Simulation summary

| compound | space group | system | functional | remark | result |
|---|---|---|---|---|---|
| Ga9As8N | P1 | (1-11) surface | r2SCAN | may be polar | surface energy γ 0.85 J m⁻² |
| orthorhombic V4Ni2P3 | Amm2 | - | r2SCAN | - | net magnetic moment μ 0.00 μ_B/atom |
| stannite Ag2ZnSnS4(001) | - | - | HSE06, as a correction to r2SCAN+rVV10 | - | ionization energy (HSE06) 5.54 eV; electron affinity χ of the lowest-energy surface calculated with HSE06 4.09 eV |
| tetragonal MgCdSi2As4 | I-4 | - | r2SCAN | - | mass per unit volume 4.32 g/cm^3; signed distance to the hull of all other phases (positive above) -2 meV/atom; crystal binding energy relative to isolated atoms 3.26 eV per atom |
| cubic Pb15ZnTe16(310) | Im-3m | - | r2SCAN | - | surface energy γ 0.23 J m⁻² |
| tetragonal ScZrN2 | P4/mmm | - | r2SCAN | - | net magnetic moment μ 0.00 μ_B/atom |
| rhombohedral Gd2C | R-3m | - | vdW-DF-cx | - | volume 22.8 A^3/atom |
| monoclinic V5Se8 | C2/m | - | r2SCAN | - | calculated VBM–CBM gap 0.00 eV |